Simulation summary

Within HSE06, a thin (100)-oriented layer of YMnSiN (about 7 Å thick (on the ordered crystal's own axes), with Co for the outermost Mn) is found to have a DOS within ~0.2 eV of E_F of 0.215 states/eV per atom, a spin polarisation of the electronic states near the Fermi level of 52.10 % and a largest on-site spin moment of 3.135 Bohr magnetons.

A thin (11-20)-oriented layer of BaAuGa2 (about 9 Å thick (on the ordered crystal's own axes), with In for the outermost Ga) was studied in SCAN+rVV10, where its DOS within ~0.2 eV of E_F equals 0.521 states/eV per atom.

tetragonal Au2Cu (space group I4/mmm) was studied in AM05, where its DOS within ~0.2 eV of E_F equals 0.264 states/eV per atom and its Fermi velocity averaged over the Fermi surface equals 10.78 10⁵ m/s.

Within LDA, the (100) surface of SrMg2SnSi (space group I4mm) (9.2 Å film) is found to have a DOS within ~0.2 eV of E_F of 0.344 states/eV per atom.

A thin (100)-oriented layer of NbW8 (about 10 Å thick) was studied in PBEsol, where its DOS within ~0.2 eV of E_F equals 0.715 states/eV per atom.

tetragonal Ti2Pd2Ag(100) (space group P4/mbm) (3.7 Å film) was studied in r2SCAN, where its DOS within ~0.2 eV of E_F equals 1.374 states/eV per atom.

trigonal PdNiAuIn2(11-20) (space group P3m1) (4.4 Å film) was studied in PBEsol, where its DOS within ~0.2 eV of E_F equals 0.522 states/eV per atom.

tetragonal Mn2FePdNi2 (space group P4mm) was studied in PBEsol, where its DOS within ~0.2 eV of E_F equals 0.743 states/eV per atom, its spin polarisation of the electronic states near the Fermi level equals -50.83 %, its isotropic shear modulus μ (Hill approximation) equals 68.95 GPa, its polycrystalline Young's modulus (Hill) equals 182.8 GPa, its elastic stiffness c11 equals 267.7 GPa and its elastic stiffness c12 equals 78.23 GPa.

tetragonal Cu2PS4(100) (space group I-42m) (13.3 Å film) was studied in PBEsol+D3(BJ), where its DOS within ~0.2 eV of E_F equals 0.857 states/eV per atom.

tetragonal ZrTi2V2N5(001) (space group I4/mmm) (10.6 Å film) was studied in r2SCAN, where its DOS within ~0.2 eV of E_F equals 0.648 states/eV per atom.

Within r²SCAN+rVV10+SOC, tetragonal IrGaAl4(010) (space group I4_1/amd) (10.5 Å film) is found to have a DOS within ~0.2 eV of E_F of 0.367 states/eV per atom.

Within rMS-RPBEl, CrB-type TiB(100) (4.9 Å film) is found to have a DOS within ~0.2 eV of E_F of 0.787 states/eV per atom.

hexagonal Sc6IrSb2(10-10) (space group P-62m) (6.6 Å film) was studied in r²SCAN+SOC, where its DOS within ~0.2 eV of E_F equals 1.025 states/eV per atom.

Within PBEsol, rhombohedral Ta2NbWC4(11-20) (space group R3m) (6.2 Å film) is found to have a DOS within ~0.2 eV of E_F of 0.486 states/eV per atom.

tetragonal SrIr4Ga2Ge4(001) (space group I-42m) (4.5 Å film) was studied in PBEsol, where its DOS within ~0.2 eV of E_F equals 0.973 states/eV per atom.

rhombohedral Hf3RhS6(11-20) (space group R-3) (9.1 Å film) was studied in HSE03, where its DOS within ~0.2 eV of E_F equals 0.241 states/eV per atom.

Within PBEsol, tetragonal LaY4Au5(110) (space group P4/mmm) (7.5 Å film) is found to have a DOS within ~0.2 eV of E_F of 0.844 states/eV per atom.

tetragonal Zr2FeSi2 (space group P4/mbm) was studied in BEEF-vdW, where its DOS within ~0.2 eV of E_F equals 0.581 states/eV per atom.

A (100) film of Y2RhNiAl (about 8 Å thick (on the ordered crystal's own axes), with Ga for the outermost Al) was studied in PBEsol, where its DOS within ~0.2 eV of E_F equals 0.869 states/eV per atom.

Within LDA, tetragonal Ba2CuN2 (space group I4/mmm) is found to have a DOS within ~0.2 eV of E_F of 0.729 states/eV per atom.

orthorhombic Hf2IrSi2(100) (space group Immm) (7.5 Å film) was studied in r²SCAN+SOC, where its DOS within ~0.2 eV of E_F equals 0.653 states/eV per atom.

Within PBEsol, Ru2CoNi2Al5 (space group P4mm) is found to have a DOS within ~0.2 eV of E_F of 0.398 states/eV per atom, an isotropic shear modulus μ (Hill approximation) of 110.3 GPa, a polycrystalline Young's modulus (Hill) of 277.6 GPa, an elastic stiffness c11 of 297.3 GPa, an elastic stiffness c12 of 141.2 GPa and an elastic stiffness c13 of 127.2 GPa.

The (100) surface of Ti2Nb3N5 (space group C2/m) (10.2 Å film) was studied in r²SCAN+SOC, where its DOS within ~0.2 eV of E_F equals 0.400 states/eV per atom.

Within optB86b-vdW, orthorhombic Nb3Ru (space group Cmcm) is found to have a DOS within ~0.2 eV of E_F of 0.622 states/eV per atom.